Simulation summary

## VNiF6 (R-3)
r²SCAN+U results
calculated density: 3.87 g/cm^3

## L12 ZnPt3 (Pm-3m)
r2SCAN results
calculated density: 18.29 g/cm^3
energy relative to the most stable decomposition products: -14 meV per atom
cohesive energy E_c: 4.99 eV/atom
electronic DOS g(E_F): 0.91 per eV per atom

## double perovskite MgLa2GeO6
r2SCAN results
calculated density: 6.66 g/cm^3
energy relative to the most stable decomposition products: -22 meV per atom
cohesive energy E_c: 6.17 eV/atom

## Rh2Ge3Se3 (R-3)
r²SCAN+rVV10 results
calculated density: 6.96 g/cm^3
energy relative to the most stable decomposition products: 71 meV per atom
cohesive energy E_c: 4.48 eV/atom
electronic DOS g(E_F): 0.01 per eV per atom
lab value: RhGe1.5Se1.5 (alloy, skutterudite-type): density 7.03 g/cm³ (298 K, X-ray diffraction)

## CaSrSi (Pnma)
r²SCAN+rVV10 results
calculated density: 2.88 g/cm^3
cohesive energy E_c: 3.55 eV/atom

## LaCeIr4 (R-3m)
r2SCAN results
calculated density: 15.49 g/cm^3
energy relative to the most stable decomposition products: 9 meV per atom
cohesive energy E_c: 6.86 eV/atom
electronic DOS g(E_F): 0.88 per eV per atom

## RbKPdSe6 (P42/m)
r²SCAN+rVV10 results
calculated density: 4.61 g/cm^3
cohesive energy E_c: 3.10 eV/atom

## Lu2YFe3Al3 (Imma)
r2SCAN results
calculated density: 7.15 g/cm^3
energy relative to the most stable decomposition products: 32 meV per atom
cohesive energy E_c: 4.47 eV/atom
electronic DOS g(E_F): 0.67 per eV per atom

## CuHgSCl (Pmma)
r²SCAN+D3 results
calculated density: 6.22 g/cm^3
energy relative to the most stable decomposition products: 17 meV per atom
lab value: CuHgSCl (orthorhombic): density 6.16 g/cm³ (298 K, experimental density)

## LiNaGeO3 (Cm)
r2SCAN results
calculated density: 3.29 g/cm^3
cohesive energy E_c: 4.48 eV/atom

## NaMnSb (P4/nmm)
PBE results
calculated density: 4.59 g/cm^3
energy relative to the most stable decomposition products: -3 meV per atom
cohesive energy E_c: 2.79 eV/atom
lab value: density 4.39 g/cm³ (Cu2Sb type, measured density)

## CdYbSi (P63/mmc)
r2SCAN results
calculated density: 7.95 g/cm^3
cohesive energy E_c: 3.01 eV/atom
electronic DOS g(E_F): 0.409 per eV per atom

## Pb (Fm-3m)
r2SCAN results
calculated density: 11.03 g/cm^3
energy relative to the most stable decomposition products: -1 meV per atom
cohesive energy E_c: 2.82 eV/atom
electronic DOS g(E_F): 0.49 per eV per atom
lab value: density 11.4 g/cm³ (fcc, 293 K), cohesive energy 47.5 kcal/mol, or 2.06 eV per atom (heat of sublimation)

## Fe4Ta7Si2C7 (I4/mmm)
r2SCAN results
calculated density: 11.94 g/cm^3
energy relative to the most stable decomposition products: 38 meV per atom
cohesive energy E_c: 7.36 eV/atom
electronic DOS g(E_F): 0.36 per eV per atom

## Be3Ni2Hf (Cmmm), spin polarization neglected
r2SCAN results
calculated density: 8.25 g/cm^3
cohesive energy E_c: 4.92 eV/atom
electronic DOS g(E_F): 0.51 per eV per atom

## CeFe3Pd12 (R-3m)
r2SCAN results
calculated density: 10.82 g/cm^3
energy relative to the most stable decomposition products: 23 meV per atom
cohesive energy E_c: 4.50 eV/atom
electronic DOS g(E_F): 0.40 per eV per atom